First-principles data

Formula  Case  Theory  Remark  one third of the trace of the 75As hyperfine tensor A, atom with the most spin, charge state -1 [MHz]
As dangling bond (backed by two Ga and one As) with O in place of the As near the interface of Al2O3 on As-terminated GaAs(001)  1.2 Å into the GaAs from interface 2, the lower As-terminated (001) face of GaAs against Al2O3  hybrid DFT (HSE06)  one site in one model; this method missed its lab check  130.9